Simulation summary

formula  system  method  remark  isotropic part of the 14N hyperfine tensor at the atom with the largest spin, charge state +4 [MHz]
N substituting for O near the a-SiO2/a-InGaZnO4 interface  6.5 Å into the amorphous InGaZnO4 from interface 1, at a site bonded to 1 Ga + 1 In + 1 Zn  HSE  one site in one model; this method missed its lab check  45.2